DFT results

When trigonal W2SeTe3 [P3m1] is calculated with PBE0, the calculated widest gap near the Fermi level is 1.955 eV and the calculated gap between filled and empty levels is 1.955 eV.